{"compound": "FeCuAl", "space_group": "P4/nmm", "system": "↑↓↑↓ spin order", "method": "WC", "maximum site-projected spin moment [Bohr magnetons]": 0.878, "energy relative to the FM-initialized state [meV per Fe atom]": 277.0}
{"compound": "NbNiSi3", "space_group": "Cmmm", "method": "r2SCAN+rVV10", "volume per atom [Å^3/atom]": 14.2}
{"compound": "AlGa3P2As2", "space_group": "Cm", "method": "GGA-PBEsol", "formation energy per atom [eV per atom]": -0.39}
{"compound": "ZrPd4Au4", "space_group": "I4/mmm", "method": "PET-OMat-S (machine-learned potential)", "volume per atom [Å^3/atom]": 17.0}
{"compound": "ε-Co", "space_group": "P4132", "system": "(110) in-plane biaxial strain of -3%", "method": "GGA-PBEsol", "volumetric mass density [g/cm3]": 9.529, "mean nearest-neighbour distance [Å]": 2.290, "shortest Co–neighbor distance in the first coordination shell [Å]": 2.208, "longest Co bond length in the first coordination shell [Å]": 2.633, "ε_zz (z normal to the (110) plane) [%]": 2.965, "measured": "unstrained Co (hexagonal, P63/mmc): density = 8.89 g/cm³ (293 K)"}
{"compound": "FeAuBi4", "space_group": "P2/m", "system": "on the lattice of FeAuSb4", "method": "GGA-PBEsol", "density of states within about 0.2 eV of the Fermi energy [states/eV per atom]": 0.495}
{"compound": "Mg2Zn3Se5", "space_group": "Imm2", "method": "SevenNet-0+D3(BJ) (machine-learned potential)", "shear modulus (VRH average) [GPa]": 19.70, "modulus of elasticity (Hill average) [GPa]": 52.98, "Voigt-Reuss-Hill Poisson ratio ν_VRH": 0.345, "longitudinal wave speed c_L in a polycrystal [km s⁻¹]": 4.334, "transverse sound velocity v_t of the polycrystalline aggregate [km s⁻¹]": 2.109, "Debye temperature Θ_D from the average sound velocity [K]": 244.6}
{"compound": "Ge3Si2C", "space_group": "P3m1", "system": "at a pressure of 6 GPa", "method": "r²SCAN", "density of states within about 0.4 eV of the Fermi energy [states/eV per atom]": 0.116}